Calculated properties

## gas-phase dissociative electron attachment e⁻ + Hf(NHMe)(NMe2)3 → Hf(NMe2)3⁻ + NHMe
B2GP-PLYP-D3(BJ)//ωB97X-D3(BJ) results
remark: not checked against measurements
thermochemical threshold energy at 0 K: 4.15 eV

## the gas-phase dissociative ionization e⁻ + Hf(NMe2)(OEt) → Hf(OEt) + NMe2⁺ (rearranged) + 2 e⁻
r²SCAN-D4//ωB97X-D3(BJ) results
remark: not checked against measurements
thermochemical threshold energy at 0 K: 9.59 eV

## gas-phase dissociative electron attachment e⁻ + Sc(NMe2)2(OH) → Sc(NMe2)2⁻ + OH
B2GP-PLYP-D3(BJ)//ωB97X-D3(BJ) results
remark: not checked against measurements
thermochemical threshold energy at 0 K: 5.02 eV

## gas-phase dissociative ionization e⁻ + Nb(SiMe3)F4 → Nb(SiMe3)F3 + F⁺ + 2 e⁻
PBE0-D3(BJ)//ωB97X-D3(BJ) results
remark: not checked against measurements
thermochemical threshold energy at 0 K: 22.67 eV

## gas-phase dissociative ionization e⁻ + InH(NMe2)2 → InH(NMe2) + NMe2⁺ (rearranged) + 2 e⁻
ωB97M-V//ωB97X-D3(BJ) results
remark: not checked against measurements
thermochemical threshold energy at 0 K: 8.26 eV

## the gas-phase dissociative ionization e⁻ + Fe(CO)2(NO) → Fe(CO)2 + NO⁺ + 2 e⁻
CCSD(T)//ωB97X-D3(BJ) results
remark: not checked against measurements; some of this molecule's thresholds have a large triples correction; spin-contaminated
thermochemical threshold energy at 0 K: 11.24 eV

## gas-phase dissociative ionization e⁻ + NbF4(OiPr) → NbF3(OiPr) + F⁺ + 2 e⁻
ωB97M-V//ωB97X-D3(BJ) results
remark: not checked against measurements
thermochemical threshold energy at 0 K: 22.78 eV

## gas-phase dissociative ionization e⁻ + Pt(CO)3(NMe3) → Pt(CO)2(NMe3)⁺ + CO + 2 e⁻
B2GP-PLYP-D3(BJ)//ωB97X-D3(BJ) results
remark: not checked against measurements
thermochemical threshold energy at 0 K: 8.07 eV